Calculated properties

crystal & symmetry & case & functional & remark & result \\
\hline
Na$_2$SrO$_2$ & P-3m1, no. 164 & - & r²SCAN & - & magnetization M 0.00 μ_B/atom \\
SnS (dopant: Na, doping density: 10^17.5/cm³, growth: 300 °C at anion share 1) & - & - & our DFT code (r2SCAN) & in holes, at the solubility limit & log10 of the doping limit per cubic centimeter 20.09 \\
BaPd$_2$As$_2$ & P4/mmm, no. 123 & - & r²SCAN & - & calculated density 7.45 g/cm3; energy relative to competing phases -13 meV per atom; crystal binding energy relative to isolated atoms 4.05 eV/atom; electronic DOS g(E$_F$) 0.25 per eV per atom \\
Ba$_2$IrPtGa$_2$ & P2$_1$, no. 4 & - & r²SCAN & - & V/N 26.7 A^3/atom \\
ZnCN2 & I-42d & - & r2SCAN+rVV10 & - & ΔH$_f$ -0.17 eV/atom \\
Zr$_2$Mo$_3$Re & R-3m, no. 166 & - & PBE & - & calculated density 10.00 g/cm3; crystal binding energy relative to isolated atoms 6.73 eV/atom; electronic DOS g(E$_F$) 0.58 per eV per atom \\
lithium cobalt oxide & Fd-3m, no. 227 & (210) slab, spin-unpolarized & r²SCAN & - & surface formation energy 2.09 J m⁻² \\
HgCd2Cl6 & P-1 & - & r2SCAN+D4 & - & magnetization M 0.00 μ_B/atom \\
Sr$_3$MgZrO$_6$ & R-3c, no. 167 & - & r²SCAN & - & ΔH$_f$ -3.21 eV/atom \\
Sr$_2$CuO$_2$Br & R-3m, no. 166 & - & r²SCAN & - & bulk modulus K 53 GPa \\
ZrO2 & P42/nmc & - & r²SCAN & - & self-trapping energy of the hole polaron 0.48 eV; position of the hole polaron level relative to the valence band edge 1.84 eV \\
1L-MoS$_2$ after addition of 1 C and removal of 2 S (structure no. 015127) & - & - & r²SCAN & - & energy relative to the starting structure -1.17 eV \\
Na$_2$CaCl$_4$ & Pbam, no. 55 & - & PBEsol, harmonic & - & lowest zone-centre optic phonon wavenumber calculated with PBEsol (negative when imaginary) 42 cm^-1; PBEsol maximum zone-center phonon frequency without the nonanalytic term 279 cm^-1; PBEsol-calculated frequency of the lowest-lying cell-doubling phonon (negative for an unstable mode) 28 cm^-1; GGA-PBEsol frequency of the leading phonon instability (negative, 0 if absent) 0 cm^-1; PBEsol highest phonon frequency ω$_{max}$ 295 cm^-1; PBEsol mean phonon frequency ⟨ω⟩ 143 cm^-1 \\
HfTiSe & P4/nmm & - & HSE06 & - & computed band gap 0.00 eV \\
Si: the Si(001) surface with 1 F added and 3 Si removed, structure 972ea4 & - & - & our DFT code (PBEsol) & - & energy relative to the starting structure -0.19 eV \\
GaAs:Ge ([Ge] = 3×10¹⁶ cm⁻³, ε = +0.6%) & - & - & VASP (r2SCAN) & the next with an even envelope & energy splitting to the next level 19.1 meV \\